{"formula": "Rb2NaMgF6", "sg": "Fm-3m", "case": "Li substituting for Mg, 1 in 4", "xc": "WC", "substitutional energy [eV]": 5.59}
{"formula": "ZrTi₂SnS₈", "sg": "P2/m, no. 10", "case": "point defect Nb_Sn, 1 of 4 replaced", "xc": "PET-OMat-S+D3(BJ) (machine-learned potential)", "substitutional energy [eV]": -1.95}
{"formula": "Pb₅Ge₃O₁₁", "sg": "P3, no. 143", "case": "point defect Sb_Pb (site 7 of 9), 1 of 15 replaced", "xc": "LDA", "remark": "doubtful", "substitutional energy [eV]": 1.84}
{"formula": "delafossite YCuO2", "sg": "R-3m", "case": "Hf substituting for Cu, 1 in 7", "xc": "r2SCAN+rVV10", "substitutional energy [eV]": -0.58}
{"formula": "AgCuGa", "sg": "P-6m2, no. 187", "case": "point defect Zn_Ga, 1 of 12 replaced", "xc": "PBEsol", "remark": "doubtful", "substitutional energy [eV]": -0.23}
{"formula": "2H-AgNiO₂", "sg": "P6₃/mmc, no. 194", "case": "point defect Mg_Ag, 1 of 8 replaced", "xc": "r2SCAN", "substitutional energy [eV]": -2.28}
{"formula": "TaIrSi", "sg": "P2₁/m, no. 11", "case": "point defect Ga_Si (next to 5 Ir and 4 Ta), 1 of 12 replaced", "xc": "r2SCAN+SOC", "remark": "doubtful: it includes the strain energy of another functional's geometry", "substitutional energy [eV]": 1.10}
{"formula": "BaV₂O₆", "sg": "C2/m, no. 12", "case": "point defect F_O (site 2 of 3), 1 of 36 replaced", "xc": "HSE06", "remark": "doubtful: it includes the strain energy of another functional's geometry", "substitutional energy [eV]": 0.01}
{"formula": "Au₇Ag₃Sn₂", "sg": "P2/m, no. 10", "case": "point defect Bi_Sn, 1 of 4 replaced", "xc": "PBEsol", "substitutional energy [eV]": 0.47}
{"formula": "RhZnSn", "sg": "F-43m, no. 216", "case": "point defect Al_Zn, 1 of 8 replaced", "xc": "MACE-MPA-0 (machine-learned potential)", "substitutional energy [eV]": -0.69}
{"formula": "Rh4NiIn5", "sg": "P4/mmm", "case": "Pb substituting for In (site 1 of 3), 1 in 20", "xc": "PBEsol", "substitutional energy [eV]": 1.37}
{"formula": "Ag₂Te₂O₇", "sg": "Imma, no. 74", "case": "point defect Nb_Te (site 2 of 2), 1 of 8 replaced", "xc": "HSE06", "substitutional energy [eV]": -6.14}